Calculated properties

Ba4Ge (I4/m); DFT (PBEsol); volume: 46.4 Å³ per atom
rhombohedral GeIn$_2$Te$_4$ (R$\bar{3}$m); r²SCAN+rVV10; volume: 30.2 Å³ per atom